compound; space group; system; functional; remark; result
attack by H2O2, with retention of its O–O bond, that ruptures the Al–O bond of an AlF2(H2O)-OAl(OH)2(H2O) cluster representing Al2O3 in aqueous medium; -; 3 further explicit waters, etchant at 1 mol/L, a path on which the metal first binds the new group; ωB97M-V/SMD//B3LYP-D4; "this method missed its lab check; the metal has fewer neighbors than in many solids, so may react far more easily than its film; the metal may hold too few waters; ωB97M-V's barriers on metals are below measured ones; forms with a further bridge, which can be much lower, were left out"; "Gibbs energy barrier at 25 °C (largest rise from the reactants or any minimum reached first) 53.3 kJ/mol; log10 of the Eyring rate per bond in s⁻¹ (25 °C, 1 mol/L of etchant) 3.5"
the reaction NbBr5(g) + 13/12 Si3H8(g) → NbSi2(s) + 5/4 SiBr4(g) + 13/3 H2(g); -; -; ωB97M-V with measured sublimation enthalpies and rev-vdW-DF2's formation energy of the solid; this method missed its lab check; reaction enthalpy at 298 K -3.86 eV
4H-SiC (space group P6₃mc) in which Sn replaces 2.08% of the C atoms (1.0×10²¹ cm⁻³); -; periodic array of neutral dopants, site beside 4 Si (hexagonal), at the undoped r2SCAN lattice, site symmetry 3m, no spin-orbit coupling; r2SCAN; "not checked against measurements; another form is close in energy, and other methods may prefer it"; "shift on doping of the lowest level into which the conduction band edge splits -0.239 eV; spectral weight of the lowest level into which the conduction band edge splits 27 %; shift on doping of the second-lowest level into which the conduction band edge splits 0.041 eV; spectral weight of the second-lowest level into which the conduction band edge splits 68 %"
cleavage of the AsHCl–H bond in gas-phase AsH2Cl; -; -; ωB97M-V//ωB97X-D3(BJ); not checked against measurements; bond dissociation energy at 0 K 2.91 eV
the reaction MoO2Cl2* + Si* → MoO2Cl* + SiCl* on Mo(110) precovered with 10.7 Si per nm²; -; 1.12 nm² cell; RPBE//rev-vdW-DF2; "the surface itself rearranges; the clean surface's value is doubtful"; energy of the transition state less that on the clean surface, both relative to the gas 1.84 eV
Rh(CH2CHCH2)3 on NH/Rh(111) at a precoverage of 5.7 NH/nm²; -; 1.57 nm² cell; RPBE//rev-vdW-DF2; the same calculation in rev-vdW-DF2 missed its lab check on clean surfaces; adsorption energy (negative if bound) 0.23 eV
molecular N2 interstitial defect in amorphous InGaO (In/Ga = 1/5); -; at a site beside a void where it rests at charge 0 as an N2 molecule, with N bonded to no metal, and N bonded to no metal, Fermi level at the conduction band minimum, against N2 gas; HSE06 (relaxed in HSE06); "a learned potential made the glass; not checked against measurements; without dispersion; one site in one model"; formation energy (charge 0) 1.48 eV
an isolated pair of neutral S and Pb atoms; -; lowest electronic state found, classical scattering by the repulsive part of the potential, by centre-of-mass energy; scalar-relativistic r²SCAN; not checked against measurements; "momentum-transfer cross section (at 100 eV) 4.48 Å²; momentum-transfer cross section (at 300 eV) 2.76 Å²; momentum-transfer cross section (at 1000 eV) 1.49 Å²; momentum-transfer cross section (at 3000 eV) 0.753 Å²"
zinc-blende Si0.5Ge0.5; F-43m; point defect Nb_Si, an ordered alloy, net spin 1 μB at charge 0 and 2 μB at charge -1; HISS; such values missed their lab check; "relaxation energy (charge 0, from the geometry of charge -1) 0.03 eV; Huang Rhys factor (charge 0, from the geometry of charge -1) 1.6; effective phonon energy (charge 0, along the 0/-1 configuration coordinate) 21 meV; relaxation energy (charge -1, from the geometry of charge 0) 0.03 eV; Huang Rhys factor (charge -1, from the geometry of charge 0) 1.6; effective phonon energy (charge -1, along the 0/-1 configuration coordinate) 21 meV"
α-cristobalite SiO2(101) with 4.9 single Si-OH groups per nm²; -; "reaction O-HfBr3* + H2O → O-HfBr2(OH)* + HBr (co-reactant's ligand exchange; following O-H* + HfBr4 → O-HfBr3* + HBr; the grafted Hf is bonded to one O and one OH of the surface), 1.63 nm² cell"; transition-state theory on r²SCAN+rVV10; "this method missed its lab check on barriers; the products lie above the transition state"; log10 of the rate constant of crossing the barrier in s⁻¹ (from the adsorbed state, 400 °C) 7.1
diamond cubic Si; -; (Au_Si–Sb_Si) defect complex, net spin 2 μB at charge 0 and 1 μB at charge -1; DD-r²SCAN + one-dimensional multiphonon theory with HSE06 coupling; "the spin is unsure; from an extrapolated curve; such values missed their lab check badly, and real capture can be far faster"; direct multiphonon capture cross-section at 300 K (electron capture at charge 0) 2.7e-17 cm²
initially bare Ni(111), after adsorbing 14.4 S per nm²; -; 0.62 nm² cell; r²SCAN+rVV10; a rebuilt layer, which a real surface needn't reach; "mean Bader charge (added S bonded to 5 Ni) -0.59 e; mean S-Ni bond length (added S bonded to 5 Ni) 2.270 Å"
bimolecular gas-phase abstraction step Cl + AlH(CH3)2 → AlH(CH2)(CH3) + HCl; -; -; transition-state theory with Eckart tunneling on PW6B95-D3(BJ)//ωB97X-D3(BJ); "in ωB97M-V at 300 °C it's limited by collisions, so only an upper bound; overstated, as the saddle lies below the reactants; the pair may be trapped as a complex"; "log10 of the rate constant in cm³ molecule⁻¹ s⁻¹ (100 °C, high-pressure limit) -9.3; log10 of the rate constant in cm³ molecule⁻¹ s⁻¹ (200 °C, high-pressure limit) -9.3; log10 of the rate constant in cm³ molecule⁻¹ s⁻¹ (300 °C, high-pressure limit) -9.3; log10 of the rate constant in cm³ molecule⁻¹ s⁻¹ (400 °C, high-pressure limit) -9.3"
amorphous oxide of Ga and Zn in the atomic ratio 1:2; -; O atom (bonded to 1 Ga and 3 Zn at 1.85 to 2.02 Å), defect-free, quenched sample 1; r2SCAN; "such values missed their lab check; a learned potential made the glass"; "quadrupole coupling C_Q of ¹⁷O 1.96 MHz; field-gradient asymmetry η 0.70"
clean TiN (100) facet; -; "MoCl5 adsorbed on a full inhibitor layer of hexafluoroacetylacetone (enol) (bound by Hhfac → C5HO2F6* + ½ H2; 2.8 per nm²), less one molecule per cell,, 1.78 nm² cell"; transition-state theory on r²SCAN+rVV10; "not checked against measurements; its electronic state is in doubt; with estimated vibrations"; "Arrhenius activation energy of molecular desorption (400 °C) 4.61 eV; log10 of the prefactor of molecular desorption in s⁻¹ (400 °C) 19.3; log10 of the rate constant of molecular desorption in s⁻¹ (250 °C) -25.1; log10 of the rate constant of molecular desorption in s⁻¹ (400 °C) -15.2; log10 of the rate constant of molecular desorption in s⁻¹ (550 °C) -8.9"
HfO2; Pca21; N migration by the vacancy mechanism, path: the lowest for long-range travel along one line, on O's site, paired with a vacancy of O, charge -1; PBEsol; "a change of spin could lower the barrier; a rival form or path lies close; not checked against measurements"; "lowest principal value of the saddle's elastic dipole less the ground state's orientation average (positive if it expands the crystal) -4.4 eV; middle principal value of the saddle's elastic dipole less the ground state's orientation average (positive if it expands the crystal) 0.9 eV; highest principal value of the saddle's elastic dipole less the ground state's orientation average (positive if it expands the crystal) 12.8 eV"
clean Ru(0001); -; full inhibitor layer of iodoethane (bound by EtI → C2H4* + I* + ½ H2), 1.57 nm² cell, 2.5 molecules per nm²; r²SCAN+rVV10; the first product reacted further; "mean length of the C-Ru bonds to the surface 2.29 Å; mean Bader charge of a molecule's largest adsorbed fragment -0.36 e; change in the cell's dipole moment from the uninhibited surface (positive if its positive end points outward) 0.97 e Å"
a-Al2O3 (7.2 OH/nm²); -; BCl3 adsorbed, 1.11 nm² cell; optB88-vdW//r²SCAN+rVV10; "not checked against measurements; includes a surface proton's move; one patch of a glass that a learned potential made; the slab has a lower form"; molecular adsorption energy (negative if bound) -1.72 eV
gas-phase dissociation AlBr3(SMe2) → AlBr2(SMe2) + Br; -; -; B2GP-PLYP-D3(BJ)//ωB97X-D3(BJ); not checked against measurements; bond dissociation energy at 0 K 4.49 eV
Zr single atom on pristine 1H-phase MoSe2 monolayer, free-standing; -; where it lands; r²SCAN+rVV10; this method missed its lab check; distance from the sheet's mid-plane 3.30 Å
a-InGaZnO4 (cooling rate 270 K/ps); -; O atom (bonded to 2 Ga and 1 Zn at 1.84 to 1.92 Å), defect-free, quenched sample 7; LAK on r²SCAN geometries; "such values missed their lab check; a learned potential made the glass; the sign means little, as η is near 1"; quadrupole coupling C_Q of ¹⁷O 4.10 MHz
w-AlN; -; point defect Ni_i, neutral, 1e20 defects/cm³; PBEsol (partly with r²SCAN force constants) + T-matrix and Boltzmann transport; the same calculation in r2SCAN missed its lab check; "lattice thermal conductivity at 300 K (perpendicular to c) 138 W/(m K); lattice thermal conductivity at 300 K (along c) 138 W/(m K)"
the gas-phase dissociative electron attachment e⁻ + AsFCl → AsF⁻ + Cl; -; -; r²SCAN-D4//ωB97X-D3(BJ); not checked against measurements; thermochemical threshold energy at 0 K 2.42 eV
hexagonal lanthanum nickel boride LaNi4B; P6/mmm; r2SCAN structure; HSE06 + Boltzmann transport with a constant relaxation time; "the same calculation in r2SCAN missed its lab check on Hall coefficients for a constant mean free path; so anisotropic that a polycrystal's value can lie far from the mean"; "ordinary weak-field Hall coefficient at 295 K (negative if electron-like) (field along a) 3.28 ×10⁻¹⁰ m³/C; ordinary weak-field Hall coefficient at 295 K (negative if electron-like) (field along c) 8.19 ×10⁻¹⁰ m³/C; ordinary weak-field Hall coefficient at 295 K (negative if electron-like) (averaged over directions) 4.91 ×10⁻¹⁰ m³/C"